the reaction SiH3CH3* → CH3* + SiH3* on Ni/Si-terminated NiSi(111) precovered with 1.9 (Cp) per nm², 1.54 nm² cell by rev-vdW-DF2 (remark: this method missed its lab check on clean surfaces' barriers; only an estimate, as no saddle converged) → reverse barrier height, E_b,rev, from products at infinite separation on the surface 2.15 eV, energy of the activated complex relative to the reactant in the gas phase 0.60 eV
reaction H2O* + Cl* → HCl* + OH* on Mo(110) precovered with 5.3 Cl per nm², 1.12 nm² cell by optB88-vdW//rev-vdW-DF2 (remark: the same calculation in rev-vdW-DF2 missed its lab check on clean surfaces' barriers; an adsorbed state may be short-lived; the saddle has no imaginary mode on a rigid slab; the layer rearranges into a higher form than its reference, and a lower one may exist) → reverse barrier height, E_b,rev, from products at infinite separation on the surface 0.21 eV